Compound, Case, Functional, Remark, Result
β-Si3N4(0001) with surface densities of 6.0 NH2/nm² and 6.0 NH/nm², "etch step (*N)2Si(OH)2 + H2O(g) → (*N)Si(OH)3 + *NH (H2O breaking the Si-N back bond; once the site has reacted with 1 H2O; the site also has a dative bond to *NH2), 1.50 nm² supercell", transition-state theory on ωB97M-V//r²SCAN+rVV10, r2SCAN+rVV10 missed its lab check on barriers; a higher saddle may lie on the way; a lower path may exist, "log10 of the rate of crossing the barrier in s⁻¹ (from the gas at 1 Torr, per free site, 25 °C) -10.6; log10 of the rate of crossing the barrier in s⁻¹ (from the gas at 1 Torr, per free site, 250 °C) -5.4; log10 of the rate of crossing the barrier in s⁻¹ (from the gas at 1 Torr, per free site, 600 °C) -2.5; log10 of the rate constant of crossing the barrier in s⁻¹ (from the adsorbed state, 25 °C) -8.6; log10 of the rate constant of crossing the barrier in s⁻¹ (from the adsorbed state, 250 °C) 0.1; log10 of the rate constant of crossing the barrier in s⁻¹ (from the adsorbed state, 600 °C) 4.7"
elementary reaction SiCl* → Cl* + Si* on the Si-terminated (011) surface of IrSi in the b < a < c axis setting, -, harmonic transition-state theory on rev-vdW-DF2, this method missed its lab check on barriers; the saddle is mainly another motion than the bond's breaking, "log10 of the forward rate constant in s⁻¹ (200 °C) 8.2; log10 of the forward rate constant in s⁻¹ (300 °C) 9.0; log10 of the forward rate constant in s⁻¹ (400 °C) 9.5; log10 of the backward rate constant in s⁻¹ (300 °C, per site at unit coverages) 7.0"